monoclinic ordered YSc0.5Al0.25In0.25N2 [Pm] | DFT-PBE | average volume per atom: 12.9 A^3/atom
cubic LiMgAgSn [F-43m] | PET-MAD-S 1.6 (machine-learned potential) | average volume per atom: 18.6 A^3/atom
tetragonal Ba2SnPbO6 [P4/mmm], P = 10 GPa | DFT-PBEsol | computed band gap Eg: 0.00 eV
tetragonal SrSnPb2 [P4/mmm] | DFT-PBE | computed band gap Eg: 0.00 eV